| compound | space group | system | functional | result |
|---|---|---|---|---|
| D022 tantalum trialuminide | - | - | GGA-PBE | near-Fermi-level density of states (DOS, window half-width ≈ 0.2 eV) 0.164 states/eV per atom; avg. Fermi velocity vF 3.460 10⁵ m/s; Voigt–Reuss–Hill shear modulus 103.6 GPa; E_VRH 246.6 GPa; elastic stiffness coefficient c11 248.8 GPa; elastic stiffness coefficient c12 96.67 GPa |
| Pb4InTe5 | I4/mmm, no. 139 | -3% [100] uniaxial strain | MACE-MPA-0 (machine-learned potential) | volume per atom 34 Å³ per atom |